Computed values

crystal; symmetry; method; result
orthorhombic Li₃Rh₂Zn; No. 70; r²SCAN; enthalpy of formation -0.25 eV per atom
cubic Np₃P₄; No. 220; r²SCAN; "average QTAIM charge of Np 1.66 e; average QTAIM charge of P -1.24 e"
monoclinic CaCuGe₃; No. 12; r²SCAN; "magnitude of C_Q(Cu) 13.9 MHz; position of the highest-frequency peak in the copper NQR spectrum 7.02 MHz"
Sr2Pt3Si; Pmm2; HSE; calculated E_gap 0.00 eV
Si; Cmcm; r²SCAN; "3p orbital population per Si atom (occupied states) 2.8; occupied Si 3p band center relative to the valence band maximum -2.92 eV"
trigonal Cs₂HgPt; No. 164; r²SCAN; "d_NN(Pt–Hg) 2.66 Å; d_NN(Cs–Pt) 3.59 Å"
CaFe3O5; Cmcm; HSE; calculated smallest valence-to-conduction band separation at the same k-point 1.93 eV
tetragonal CaRh₅Sc₄; No. 123; r²SCAN; "Ca 3d contribution to N(E_F) in states per eV per Ca atom 0.21; Sc 3d contribution to N(E_F) in states per eV per Sc atom 0.23; Rh 4d contribution to N(E_F) in states per eV per Rh atom 0.17"
orthorhombic Ru₂Y₃Zn₃; No. 63; r²SCAN; "4d orbital population per Y atom (occupied states) 2.2; barycentre of the filled part of the Y 4d band referenced to the Fermi energy -1.98 eV; 4d orbital population per Ru atom (occupied states) 7.8; barycentre of the filled part of the Ru 4d band referenced to the Fermi energy -1.72 eV; 3d orbital population per Zn atom (occupied states) 9.9; barycentre of the filled part of the Zn 3d band referenced to the Fermi energy -7.22 eV"
V3SBr6Cl; Cm; r²SCAN+U+rVV10 shifted to the HSE06 gap; "RI (long-wavelength limit) 2.25; ion-clamped dielectric constant 5.06; n at 589 nm 2.57; optical birefringence (λ → ∞) 0.253; Δn(589 nm) 0.562; direct absorption onset at α = 1 μm⁻¹ 2.17 eV"
Os3AlSi2; P4/mmm; r²SCAN; "reflectance trough wavelength 640 nm; minimum reflectance of the dip 15 %"
monoclinic cesium uranyl bromide; No. 14; HSE; "calculated smallest valence-to-conduction band separation at the same k-point 3.45 eV; calculated fundamental gap including spin–orbit effects 3.11 eV; calculated direct gap E_g,dir with spin-orbit coupling included 3.11 eV"
tetragonal Co₂Ni; No. 141; r²SCAN; "real relative permittivity (n² − k²) at 633 nm -9.3; imaginary part of the dielectric function at 633 nm 19"
Y2W2O9; P21/c; r²SCAN; "elastic shear modulus 59.7 GPa; tensile modulus 156 GPa; transverse contraction ratio 0.31; crystallographic density D_x 7.27 g/cm^3; bulk modulus 136 GPa; universal anisotropy index (5G_V/G_R + K_V/K_R − 6) 1.6"
orthorhombic AsHgLi; No. 70; r²SCAN; "m_e* along b 0.18 m_e; effective electron mass in the c direction 0.39 m_e; m_e* along a 0.62 m_e"
ZrAgB; R3m; r²SCAN; enthalpy of formation -0.49 eV per atom
triclinic C₈H₁₀N₂OS; No. 2; r²SCAN+rVV10; "C45 -2.0 GPa; C46 3.7 GPa; C56 -3.1 GPa"
Tl2Mg3Br8; C2/m; r²SCAN; r2SCAN gap without SOC 4.15 eV
monoclinic Ba₂MgPd₂; No. 12; r²SCAN; "reflectance trough wavelength 450 nm; minimum reflectance of the dip 40 %"
trigonal Br₆CsVY; No. 149; r²SCAN+U+rVV10; net magnetic moment μ 0.33 μ_B/atom
triclinic Hf₂N₂O; No. 1; r²SCAN; "Bader volume averaged over Hf sites 10.7 Å³; Bader volume averaged over O sites 13.1 Å³; Bader volume averaged over N sites 14.5 Å³"
orthorhombic ordered LaGe₀.₅Si₀.₅; No. 38; r²SCAN; "d_NN(Ge–Si) 2.59 Å; d_NN(La–Si) 3.16 Å; d_NN(La–Ge) 3.17 Å"
Sr2Cu2Si; C2/c; r²SCAN; "real relative permittivity (n² − k²) at 633 nm -3.5; imaginary part of the dielectric function at 633 nm 14"
Ba2Pd3ZnGa4; P-4m2; r²SCAN; ρλ product along the least favorable axis 34.0 ×10⁻¹⁶ Ω m²
Ta2Rh3Ir3; Pmmm; r²SCAN; density of states at the Fermi level 0.36 per eV per atom
monoclinic CrFO; No. 14; r²SCAN+U; "magnitude of C_Q(O) 5.16 MHz; position of the highest-frequency peak in the oxygen NQR spectrum 1.52 MHz; fluorine electric field gradient (V_zz) -8.72 ×10²¹ V/m²; η of the EFG at F 0.48"
hexagonal CaPt₂; No. 194; r²SCAN; "C_abs/V of a small sphere in water (400–700 nm) 17 μm²/μm³; C_abs/V of a small sphere in water (700–1350 nm) 4.4 μm²/μm³"
monoclinic As₄Mg₃Zn₂; No. 12; r²SCAN; "zinc electric field gradient (V_zz) -2.58 ×10²¹ V/m²; η of the EFG at Zn 0.50; magnitude of C_Q(Zn) 7.62 MHz; position of the highest-frequency peak in the zinc NQR spectrum 2.19 MHz"
triclinic C₇H₈N₂OS₂; No. 2; r²SCAN+SOC; "spin splitting ΔE_VB 0.00 meV; spin-splitting parameter α of the valence band 0.00 eV Å; conduction-electron spin splitting 0.00 meV; k-linear conduction-band spin-splitting coefficient 0.00 eV Å"
Mg2SnN; R-3m; r²SCAN; "5s orbital population per Sn atom (occupied states) 1.7; barycentre of the filled part of the Sn 5s band referenced to the Fermi energy -6.74 eV; 5p orbital population per Sn atom (occupied states) 2.9; barycentre of the filled part of the Sn 5p band referenced to the Fermi energy -2.65 eV; 2p orbital population per N atom (occupied states) 5.1; barycentre of the filled part of the N 2p band referenced to the Fermi energy -2.45 eV"
monoclinic CuF₆Ta; No. 12; r²SCAN+rVV10 shifted to the HSE06 gap; "RI (long-wavelength limit) 1.67; ion-clamped dielectric constant 2.80; n at 589 nm 1.73; optical birefringence (λ → ∞) 0.155; Δn(589 nm) 0.222; V_d 14"
monoclinic F₃MnO₄Rb₂S; No. 14; r²SCAN+U shifted to the HSE06 gap; "direct absorption onset at α = 1 μm⁻¹ 4.43 eV; calculated absorption threshold measured from the band-gap energy 0.83 eV; direct absorption onset at α = 10 μm⁻¹ 4.59 eV; direct absorption coefficient at 589 nm 0.00 per μm; theoretical maximum power conversion efficiency of a 0.5 μm thick solar cell from direct absorption 0.2 %"